First-principles data

KBPO₄F (Cc, No. 9) by DFT-r2SCAN → ΔH_f -2.7 eV per atom
InCuRb₂I₆ (P1, No. 1) by r2SCAN+rVV10 → density 4.76 g cm⁻³, energy relative to competing phases 41 meV per atom, E_coh 2.65 eV per atom
OsRbOF₄ (C2/m, No. 12) by r2SCAN+rVV10 → V/N 15 A^3/atom
spinel CdY₂Se₄ (Fd3̄m, No. 227) by r2SCAN+rVV10 → density 5.05 g cm⁻³, energy relative to competing phases 3 meV per atom, E_coh 4.74 eV per atom